Calculated properties

Task: estimate the HSE06 hybrid DFT result for a W-for-Hf substitution neighboring a F-for-O substitution (W_Hf–F_O) in ordered Hf0.5Zr0.5O2 (Pc, #7) (polar orthorhombic phase, Hf and Zr in alternate (001) planes, charge +1, spin 1, on the O site with 2 Hf and 1 Zr at a mean 2.11 Å, about C1 symmetry, nucleus: W with 6 O at 2.02 to 2.22 Å and 1 F at 2.14 Å, part of the defect and with the most spin).
Answer: net spin within the atom's Voronoi cell 1.530 electrons, atomic s spin population ρs (PAW sphere) 0.069 electrons, PAW-sphere p spin population of the atom 0.006 electrons, integrated d spin density inside the atomic PAW sphere 1.466 electrons and f-orbital spin population in the atom's PAW sphere 0.001 electrons